DFT results

- RuIr3 in Imm2, no. 44: PET-OMAD-S (machine-learned potential) ΔE_f 0.02 eV atom⁻¹
- Sb4Se3Te3 in Cm, no. 8, 2D slab, 2 layers: PBE+D3(BJ) cleavage energy E_cl 0.45 J/m²
- zirconium nitride (ZrN) in P63/mmc, no. 194: GGA-PBE (remark: doubtful) mean carrier speed at the Fermi energy 4.767 10⁵ m/s
- GaInPAs in I212121, no. 24, substitutional Si impurity at the As site (Si_As), 1 in 8: PBE+D3 computed maximum gap around the Fermi energy 0.259 eV, computed highest occupied to lowest unoccupied eigenvalue gap 0.000 eV
- SnPbS2 in Pmc21, no. 26: GGA-PBE a-axis length 4.127 Å, b-axis lattice constant 4.364 Å, unit cell dimension c 11.75 Å, mass density 6.120 g/cc, mean distance to the closest neighbouring atom 2.681 Å, smallest interatomic separation 2.602 Å; vs measured: SnPbS2 (teallite, Pnma): density 6.57 g/cm³ (calculated from X-ray cell)
- Sc2InN3 in I4/mmm, C substituting for N (next to 4 In and 2 Sc), 1 in 15: MACE-MPA-0+D3(BJ) (machine-learned potential) energy of substitution 2.77 eV
- Ti, (10-10) film, about 13 Å thick: PW91 computed bandgap 0.00 eV
- Y2TeO6 in R-3, neutral Te interstitial, 36-atom cell: r²SCANh computed maximum gap around the Fermi energy 2.571 eV, computed highest occupied to lowest unoccupied eigenvalue gap 2.571 eV
- SnZnS2 in R3m, no. 160, 2D slab, 1 layer: rev-vdW-DF2 cleavage energy E_cl 0.28 J/m²
- W7Ti in P2/m, no. 10, neutral W-on-Ti antisite (W_Ti), 32-atom cell: r2SCAN meta-GGA electronic DOS in a window of about ±0.4 eV centered on the Fermi energy 0.415 states/eV per atom
- germanium monosulfide (GeS), 2D slab: GGA-PBE ionization potential (IP) 4.35 eV
- WMoCaBaO8 in I-4, no. 82: DFT-LDA (remark: doubtful: it includes the strain energy of another functional's geometry) ΔE_f -2.90 eV atom⁻¹
- Al3As2Sb in P3m1, Sn substituting for Sb, 1 in 4: GGA-PBEsol (remark: doubtful: the moment doesn't fit the electron count, so bands are partly filled on this k-mesh) total spin moment m_s of the cell 0.555 μ_B, maximum local spin moment 0.117 μ_B
- Ru2YSi2 in I4/mmm, no. 139, substitutional La impurity at the Y site (La_Y), 1 in 5: r2SCAN meta-GGA a-axis length 4.183 Å, unit cell dimension c 9.600 Å, mean dopant-site bond length (CN = 18) 3.252 Å, relative change in mean atomic volume 1.445 %
- TiSn3Se8 in P-3m1, Sb substituting for Sn (site 2 of 2), 1 in 9: DFT-LDA energy of substitution 0.69 eV
- lautite (CuAsS), substitutional Al impurity at the As site (Al_As), 1 in 8: GGA-PBE energy of substitution -0.43 eV
- Ge3Si3N8 in R3, no. 146, substitutional C impurity at the N site (C_N) (next to 2 Ge and 1 Si), 1 in 16: SevenNet-0 (machine-learned potential) energy of substitution 2.86 eV
- LaYO3 in P-3m1: HSE06@PBE computed bandgap 5.68 eV
- gallium telluride (GaTe), neutral Ga vacancy (V_Ga) in a sheet, under +2.4% of biaxial strain in its plane, 36-atom cell: GGA-PBE (remark: doubtful) work function φ 5.34 eV
- AlGa2N3 in Cm, no. 8, neutral Cu interstitial (Cu_i), 36-atom cell, from the pure elements: GGA-PBE defect formation energy 5.96 eV
- AuCdSn2 in P-3m1, Pb substituting for Cd, 1 in 9: r²SCAN+rVV10 electronic DOS in a window of about ±0.4 eV centered on the Fermi energy 0.334 states/eV per atom
- ZnMgSe2 in P3m1, no. 156: HSE06@PBE computed maximum gap around the Fermi energy 2.735 eV, computed highest occupied to lowest unoccupied eigenvalue gap 2.735 eV
- 6H-zinc sulphide: r2SCAN meta-GGA computed bandgap 2.74 eV; vs measured: band gap 3.84 eV (6H)
- Si2C3 in C2/m, no. 12, (001) slab, 12.7 Å film: GGA-PBEsol work function φ 5.31 eV